Calculated properties

rev-vdW-DF2//r2SCAN+rVV10 predicts that the reaction O-H* + Mo(C6H6)2 → O-Mo(C6H6)(C6H6·H)* on methylated a-SiO$_{2}$ (SiOCH model) with 2.8 Si-CH$_{3}$ and 1.4 OH per nm² (in-plane cell area 1.45 nm²) (remark: r2SCAN+rVV10 missed its lab check on barriers; a lower path may exist; one patch of a glass that a learned potential made; the slab may have a lower form) has an energy barrier with respect to the adsorbed state of 1.45 eV. rev-vdW-DF2//r2SCAN+rVV10 gives the etch step (*Si)2(*SiCl)GeCl + HCl(g) → (*Si)(*SiCl)GeCl2 + *SiH (HCl breaking the Ge-Si back bond; Ge in place of the reacting Si atom) on Si(100)-(2×1), with one Cl on each dimer atom (1.18 nm² cell) (remark: r2SCAN+rVV10 missed its lab check on barriers; a lower path may exist) a reaction barrier with respect to the adsorbed reactant of 1.58 eV, an energy of the TS referenced to the separated reactants of 1.42 eV, a backward reaction barrier of 0.99 eV and an overall barrier (largest rise from any state to a later one) of 1.58 eV.